DFT results

When lithium indate (LiInO2) (I41/amd) is calculated with PBEsol, the volume per atom is 10.9 Å^3/atom.

When BiSbSeTe2 (R3m) is calculated with LDA, the volume per atom is 30.0 Å^3/atom.